| crystal | space group | system | functional | remark | result |
|---|---|---|---|---|---|
| Al1 Ga1 K2 O4 | #10 | - | HISS+SOC | - | lowest Γ-point phonon frequency excluding acoustic modes (imaginary reported as negative) 133.9 1/cm |
| F6 Mn1 Mo1 | #148 | - | r2SCAN meta-GGA | - | E_form -2.78 eV atom⁻¹ |
| Au1 Cs1 Se1 | #63 | - | vdW-DF-C09 | - | effective mass of electrons 0.29 mₑ |
| Au1 Mg5 | #189 | - | HISS+SOC | - | volume per atom 20.0 Å3/atom |
| Ag1 Au1 Ba2 O4 | #12 | +1.12% shear strain between [100] and [001] | PBE0+SOC | without LO-TO splitting | ω_max(Γ) 581 1/cm |
| Ca1 S4 Sr3 | #123 | +3% biaxial strain in the (100) plane, other dimensions held | DFT-LDA | - | E_strained − E_unstrained 18.97 meV atom⁻¹; ⟨σ_∥⟩ (tension positive) 3.777 GPa |
| In2CH2 | #164 | - | DFT-LDA | - | effective mass of electrons 0.44 mₑ |
| C2 V1 | #191 | on the lattice of VB2 | PBEsol+DMFT | - | long-time d-shell moment in the paramagnet (maximum over sites) 0.339 μ_B; instantaneous d-shell moment (maximum over sites) 1.838 μ_B; effective mass enhancement 1.317 |
| Au2 In4 Ni1 | #166 | - | DFT (PBEsol) | without LO-TO splitting | ω_max(Γ) 226 1/cm |
| Al2 Ga1 N3 | #21 | - | PET-OMAD-S (machine-learned potential) | - | E_form -1.19 eV atom⁻¹ |
| Ag1 Al1 F6 Rb1 | #5 | - | optB88-vdW | doubtful: it includes the strain energy of another functional's geometry | E_form -2.75 eV atom⁻¹ |
| ZrTa3Nb4 | P4/mmm | - | DFT (PBEsol) | - | density of electronic states g(E) within roughly 0.2 eV on either side of the Fermi level 1.582 states/eV per atom; G_Hill 39.78 GPa; Young's modulus (Voigt–Reuss–Hill average) 110.9 GPa; elastic constant C11 223.6 GPa; elastic constant C12 157.7 GPa; elastic constant C13 142.1 GPa |
| Ga5 In1 N6 | #156 | - | DFT (PBEsol) | without LO-TO splitting | ω_max(Γ) 717 1/cm |
| Br2 I4 Na1 Rb2 Rh1 | #12 | - | TASK | doubtful | hole conductivity effective mass (directional harmonic mean) 3.277 mₑ |
| C1 Si7 | #115 | - | DFT (PBEsol) | - | density of electronic states g(E) within roughly 0.2 eV on either side of the Fermi level 0.059 states/eV per atom |
| Sc6Al2CN | Fm-3m | -2.4% uniaxial strain along [111] | DFT (PBEsol) | - | density of electronic states g(E) within roughly 0.2 eV on either side of the Fermi level 0.326 states/eV per atom; E_strained − E_unstrained 6.636 meV atom⁻¹; uniaxial tensile stress (negative in compression) -5.171 GPa |
| Pd3PtSn4 | Pm | - | PET-MAD-S 1.6 (machine-learned potential) | - | E_form -0.52 eV atom⁻¹ |
| Bi1 Na1 Se2 | #166 | - | r2SCAN meta-GGA | - | E_form -0.86 eV atom⁻¹ |
| Al5 In3 P6 Sb2 | #160 | - | DFT (PBEsol) | - | elastic Debye temperature θ_D 323.3 K |
| Cu1 Mo1 | #59 | - | PBEsol+DMFT | - | long-time d-shell moment in the paramagnet (maximum over sites) 0.062 μ_B; instantaneous d-shell moment (maximum over sites) 1.753 μ_B; effective mass enhancement 1.104 |
| Nb1 Ni1 | #51 | - | HSE06 hybrid DFT | - | lowest Γ-point phonon frequency excluding acoustic modes (imaginary reported as negative) -44.16 1/cm |
| Ca3STe2 | I4/mmm | - | rev-vdW-DF2 | - | hole conductivity effective mass (directional harmonic mean) 0.330 mₑ |
| AgCdSbO4 | I-4 | on the lattice of AgZnSbO4 | r2SCAN meta-GGA | - | mean NN distance 1.968 Å; mean Cd-site bond distance (CN = 4) 2.136 Å |
| Cd2 S1 Se1 | #115 | - | GW (G0W0@HSE06) | - | calculated minimum direct band gap 2.003 eV |
| Pb2ScNbO6 | P4/mmm | on the lattice of Pb2AlNbO6 | r2SCAN meta-GGA | - | mean NN distance 2.086 Å; mean Sc-site bond distance (CN = 6) 1.989 Å |
| Au1 Pt1 Ru1 V1 | #47 | -1.5% biaxial strain in the (100) plane | r2SCAN meta-GGA | doubtful | lowest Γ-point phonon frequency excluding acoustic modes (imaginary reported as negative) 99.84 1/cm |
| Al1 B2 In1 N4 | #6 | - | DFT (PBEsol) | without LO-TO splitting | ω_max(Γ) 1070 1/cm |
| Pd3 Se2 | #155 | - | rSCAN | doubtful: it includes the strain energy of another functional's geometry | E_form -0.30 eV atom⁻¹ |
| RbCuTe | P63/mmc | - | BEEF-vdW | - | bulk modulus B_0 26 GPa |
| I6 Ti1 V1 | #162 | - | r2SCAN+D3(BJ) | not the ground state | volume per atom 36.0 Å3/atom |
| La1 Pd1 Si1 | #187 | +1.2% uniaxial strain along [1-100] | r2SCAN meta-GGA | - | unit-cell parameter a 4.272 Å; unit-cell edge length c 4.329 Å; density ρ 6.696 g cm⁻³; mean NN distance 2.720 Å; smallest first-neighbour distance of lanthanum 3.259 Å; maximum distance from La to its first-shell neighbors 3.302 Å |
| Ag1 Al1 F6 K1 | #5 | - | DFT (PBEsol) | - | density of electronic states g(E) within roughly 0.2 eV on either side of the Fermi level 0.704 states/eV per atom; G_Hill 13.15 GPa; Young's modulus (Voigt–Reuss–Hill average) 34.64 GPa; polycrystalline Poisson's ratio ν (Hill average) 0.317; aggregate compressional wave velocity V_P 3.829 km/s; polycrystalline transverse sound velocity 1.982 km/s |